Simulation summary

Task: estimate the rVV10 result for 1T-TaS2 (No. 164) (+3.6% [11-20] uniaxial strain, lateral dimensions fixed).
Answer: lowest optical-branch frequency at the BZ center (negative for an imaginary mode) 188.7 cm^-1

Q: What does rev-vdW-DF2 give for hexagonal MoTe2 ([11-20] axis strained uniaxially by -0.5%)?
A: The lowest optical-branch frequency at the BZ center (negative for an imaginary mode) is 24.85 cm^-1.

Q: What does HSE give for orthorhombic Sc2Ga2BN5 (No. 44) (cell parameters taken from Ga2Al2BN5)?
A: The lowest optical-branch frequency at the BZ center (negative for an imaginary mode) is -110.7 cm^-1.

Q: What does GGA-PBEsol give for hexagonal LaSeF (No. 186)?
A: The lowest optical-branch frequency at the BZ center (negative for an imaginary mode) is 26.59 cm^-1, the one-third of the trace of the high-frequency dielectric tensor is 5.204, the n_avg (long-wavelength limit, mean over directions) is 2.281 and the birefringence (n_e − n_o) is 0.140.

Q: What does PET-OMAD-S (machine-learned potential) give for orthorhombic AuPdPtLa (No. 47)?
A: The lowest optical-branch frequency at the BZ center (negative for an imaginary mode) is 71.43 cm^-1.

Task: estimate the GGA-PBEsol result for Zr3IrRhNiAl3 (P-6).
Answer: lowest optical-branch frequency at the BZ center (negative for an imaginary mode) 123.5 cm^-1, ab-plane electron-phonon resistivity at 300 K 178.9 μΩ·cm, 300 K lattice-scattering resistivity along c 20.75 μΩ·cm, electron-phonon coupling constant λ 0.436 and electron mean free path (EMFP) at 300 K 4.206 nm

Q: What does SevenNet-l3i5 (machine-learned potential) give for rhombohedral AuK2F (No. 166)?
A: The lowest optical-branch frequency at the BZ center (negative for an imaginary mode) is 55.22 cm^-1.

Q: What does GGA-PBEsol give for monoclinic AlGa3N3As (No. 6) (cell parameters taken from In3AlN3As)?
A: The lowest optical-branch frequency at the BZ center (negative for an imaginary mode) is 86.53 cm^-1.

Q: What does r²SCAN give for tetragonal In4CuNi (No. 123) (at 3 GPa)?
A: The lowest optical-branch frequency at the BZ center (negative for an imaginary mode) is 79.30 cm^-1.

Task: estimate the r²SCAN result for tetragonal ordered Mg0.2Cd0.8Te (No. 119).
Answer: lowest optical-branch frequency at the BZ center (negative for an imaginary mode) 29.91 cm^-1

Q: What does PET-OMat-S (machine-learned potential) give for Mn2CoGe (F-43m) (-3% biaxial strain in the (001) plane)?
A: The lowest optical-branch frequency at the BZ center (negative for an imaginary mode) is 204.4 cm^-1.

Q: What does HSE give for tetragonal NbSr2O4 (No. 139) ([110] axis strained uniaxially by +1%)?
A: The lowest optical-branch frequency at the BZ center (negative for an imaginary mode) is 83.81 cm^-1.

Task: estimate the r²SCAN result for tetragonal BiMn2BaAs (No. 107) (remark: not the ground state; doubtful: it relaxed to a cell whose proportions differ from the given one's by over 8%).
Answer: lowest optical-branch frequency at the BZ center (negative for an imaginary mode) 67.55 cm^-1

Q: What does GGA-PBEsol give for HfTiNbGe (P4mm)?
A: The lowest optical-branch frequency at the BZ center (negative for an imaginary mode) is 138.1 cm^-1.

Task: estimate the DFT-LDA result for Pb2Cd2S3Te (Cm) (remark: doubtful: it relaxed to a cell whose proportions differ from the given one's by over 8%).
Answer: lowest optical-branch frequency at the BZ center (negative for an imaginary mode) 33.18 cm^-1

Q: What does GGA-PBEsol give for trigonal ZnCa2F6 (No. 164)?
A: The lowest optical-branch frequency at the BZ center (negative for an imaginary mode) is -177.3 cm^-1, the one-third of the trace of the high-frequency dielectric tensor is 2.612, the n_avg (long-wavelength limit, mean over directions) is 1.616 and the birefringence (n_e − n_o) is 0.009.

Q: What does GGA-PBEsol give for chalcopyrite SnMgP2?
A: The lowest optical-branch frequency at the BZ center (negative for an imaginary mode) is 80.41 cm^-1, the mean κ_lat (T = 300 K) is 14.29 W/(m K), the κ_lat ⊥ c at 300 K is 13.77 W/(m K), the κ_L along the c axis at 300 K is 15.31 W/(m K) and the Tr(κ_L)/3 at 300 K with zero isotopic mass variance is 14.86 W/(m K).

Task: estimate the GGA-PBEsol result for monoclinic VHfAgO5 (No. 15).
Answer: lowest optical-branch frequency at the BZ center (negative for an imaginary mode) -43.53 cm^-1, one-third of the trace of the high-frequency dielectric tensor 4.978 and n_avg (long-wavelength limit, mean over directions) 2.231

Task: estimate the r²SCAN result for orthorhombic PbCsBr3 ([010] axis strained uniaxially by -1.6%).
Answer: lowest optical-branch frequency at the BZ center (negative for an imaginary mode) 19.13 cm^-1, one-third of the trace of the high-frequency dielectric tensor 3.641 and n_avg (long-wavelength limit, mean over directions) 1.908

Q: What does GGA-PBEsol give for Cd4ZnS4Se (R3m)?
A: The lowest optical-branch frequency at the BZ center (negative for an imaginary mode) is 28.89 cm^-1.

Q: What does HSE give for double perovskite WCdBa2O6 (No. 225)?
A: The lowest optical-branch frequency at the BZ center (negative for an imaginary mode) is -83.17 cm^-1.

Task: estimate the PET-OMAD-S (machine-learned potential) result for cubic ZnPdRhLi (No. 216).
Answer: lowest optical-branch frequency at the BZ center (negative for an imaginary mode) 156.7 cm^-1

Q: What does GGA-PBEsol give for rhombohedral SnMnNa2Br6 (No. 146)?
A: The lowest optical-branch frequency at the BZ center (negative for an imaginary mode) is 47.47 cm^-1.

Q: What does MACE-MPA-0 (machine-learned potential) give for CaAgCdSi2 (I-4m2)?
A: The lowest optical-branch frequency at the BZ center (negative for an imaginary mode) is 74.71 cm^-1.

Q: What does r²SCAN give for monoclinic ordered CuAlS1.5Te0.5 (No. 5) (+2.25% biaxial strain parallel to (100), zero out-of-plane strain)?
A: The lowest optical-branch frequency at the BZ center (negative for an imaginary mode) is 67.44 cm^-1, the one-third of the trace of the high-frequency dielectric tensor is 6.674 and the n_avg (long-wavelength limit, mean over directions) is 2.583.

Task: estimate the PET-OMAD-S (machine-learned potential) result for rhombohedral ordered Mg0.25Cd0.75S0.5Se0.5 (No. 160).
Answer: lowest optical-branch frequency at the BZ center (negative for an imaginary mode) 27.90 cm^-1

Q: What does PET-OMat-S (machine-learned potential) give for tetragonal ordered Zn0.25Cd0.5Hg0.25S (No. 111)?
A: The lowest optical-branch frequency at the BZ center (negative for an imaginary mode) is 40.65 cm^-1.

Task: estimate the HSE result for rhombohedral Ti2FeLiO6 (No. 146) (remark: not the ground state).
Answer: lowest optical-branch frequency at the BZ center (negative for an imaginary mode) 206.5 cm^-1

Q: What does HSE give for cubic ScLuLa6O2 (No. 225) (ε_biax = +0.5% in the (001) plane)?
A: The lowest optical-branch frequency at the BZ center (negative for an imaginary mode) is 46.36 cm^-1.

Task: estimate the SevenNet-0 (machine-learned potential) result for Rb2Li2PtO4 (C2/m).
Answer: lowest optical-branch frequency at the BZ center (negative for an imaginary mode) 53.46 cm^-1

Task: estimate the GGA-PBEsol result for cubic CrBa2SbO6 (No. 225) (+1.5% biaxial strain parallel to (111), zero out-of-plane strain).
Answer: lowest optical-branch frequency at the BZ center (negative for an imaginary mode) -82.71 cm^-1

Task: estimate the WC result for HgZnTe2 (P-4m2).
Answer: lowest optical-branch frequency at the BZ center (negative for an imaginary mode) 21.59 cm^-1